1. diamond cubic Si, In_Si-Fe_i pair, net spin 4 μB at charge +1 and 3 μB at charge 0: DD-r2SCAN transition level above valence band (+1/0) 0.11 eV, transition level below conduction band (+1/0) 1.04 eV
2. monoclinic HfO2 (P21/c), C on O's site next to Ca on Hf's site, in its lowest form at each charge: hybrid DFT (HSE06) (remark: the pair may not be bound; its two charges lie on unlike sites or axes; not checked against measurements) transition level above valence band (-1/-3) 3.76 eV, pressure coefficient of the transition level's height above the valence band (-1/-3) 17 meV/GPa, pressure coefficient of the transition level's depth below the conduction band (-1/-3) -17 meV/GPa
3. 4H-SiC (P63mc), B_Si-C_Si pair, in its lowest form at each charge: DD-r2SCAN (remark: not checked against measurements) transition level above valence band (+1/0) 0.38 eV, pressure coefficient of the transition level's height above the valence band (+1/0) -3 meV/GPa, pressure coefficient of the transition level's depth below the conduction band (+1/0) 6 meV/GPa